Computed values

compound	space group	theory	remark	result
Ti7Sn4	R-3m	PBEsol	-	density of states N(E) averaged over approximately EF ± 0.4 eV 1.039 states/eV per atom
BiCs3O4	Imm2	r2SCAN	doubtful	orientationally averaged effective hole mass (harmonic average) 6.115 mₑ